Formula & Symmetry & Functional & Result \\
\hline
intermetallic EuCuGa3 & I4mm, #107 & DFT (r2SCAN) & ρλ along the worst axis 14.4 ×10⁻¹⁶ Ω m² \\
lead yttrium copper selenide (PbYCuSe3) & Cmcm, #63 & DFT (r2SCAN) & volume 24 A^3/atom \\
strontium palladium bromide (SrPdBr5) & C2/c, #15 & hybrid DFT (HSE06) & magnitude of the largest Pd magnetic moment within atomic spheres 0.38 Bohr magnetons \\
intermetallic YAu8In2 & C2/m, #12 & DFT (r2SCAN) & ρλ along the worst axis 21.5 ×10⁻¹⁶ Ω m² \\